Simulation summary

With a mean-field microkinetic model on rev-vdW-DF2 (worse than guessing on published processes), we obtain for thermal ALD of MoSi₂ films on a (10-11)-oriented, Si-terminated hexagonal MoSi₂ substrate by successive exposures to Mo(C₆H₆)₂ and Si₂H₆ (doses: 10 Pa for 2 s then 100 Pa for 10 s, with 5 s purges) (remark: this model missed its lab check; the model has no sink for the precursor's carbon, so any that stays limits growth; no growth of MoSi2, with solid SiC favoured; that may be false, as this functional puts deposition too far uphill; not yet steady) a net Mo gain per ALD cycle at a substrate temperature of 300 °C of 0.0099 atoms/nm², a net Si gain per ALD cycle at a substrate temperature of 300 °C of 0.020 atoms/nm², a net Mo gain per ALD cycle at a substrate temperature of 400 °C of 0.00 atoms/nm² and a net Si gain per ALD cycle at a substrate temperature of 400 °C of 0.00 atoms/nm².